DFT results

At the HSEsol level, a (110) slab of tetragonal ordered Sc₀.₅Al₀.₅N (space group P4/nmm) (film thickness 10.8 Å) shows an ionization energy of 4.35 eV.
According to HSE06 hybrid DFT, the Hg_In defect (next to 5 In and 6 Pd) in monoclinic InPd (space group C2/m) (1 out of 15) has a substitution energy of 0.72 eV.
At the rev-vdW-DF2 level, the neutral Auᵢ defect in trigonal CuAuPdY₃Mg₃ (space group P3) (27 atoms per supercell, pure elements as reference) (remark: doubtful: it includes the strain energy of another functional's geometry) shows a formation energy of 0.04 eV.
According to DFT-LDA, monoclinic Co₂Rh₃Ir₃Zr₈ (space group Cm) has a density of states within about 0.4 eV of the Fermi level of 0.672 states/eV per atom.
At the r2SCAN meta-GGA level, a (010) slab of monoclinic BiRuAs (space group P2₁/c) (film thickness 9.7 Å) shows a work function of 4.46 eV.
According to HISS, a (001) slab of orthorhombic WYN₂ (space group Pnma) (film thickness 10.4 Å) has a calculated band gap of 0.00 eV.
At the r²SCAN+SOC level, a (100) slab of tetragonal TaBa₂S₂Se₂ (space group I4/mmm) (film thickness 11.9 Å) shows a work function of 3.32 eV.
At the BLYP level, the B_O defect in cubic MgO₂ (space group Pa3̄) (1 out of 32) shows a net spin moment of the cell of 1 μB and a largest spin moment on one atom of 0.128 μB.
At the DFT (PBEsol) level, orthorhombic ZnMgCdO₃ (space group Cmc2₁) shows a calculated band gap of 0.93 eV.
According to TM, rhombohedral Al₅NiCo₂ (space group R3̄m) has a density of states within about 0.4 eV of the Fermi level of 0.785 states/eV per atom, a spin polarisation near the Fermi level of -49.09 % and a largest spin moment on one atom of 1.453 μB.
At the DFT (PBEsol) level, a (110) slab of tetragonal AlCu₃Co (space group I4mm) (film thickness 5.6 Å) shows a density of states within about 0.2 eV of the Fermi level of 0.744 states/eV per atom, a spin polarisation near the Fermi level of -44.14 % and a largest spin moment on one atom of 1.752 μB.
At the PET-OMat-S (machine-learned potential) level, the Mn_Co defect in cubic AlNiCoFe (space group F4̄3m) (1 out of 8) shows a substitution energy of 0.42 eV.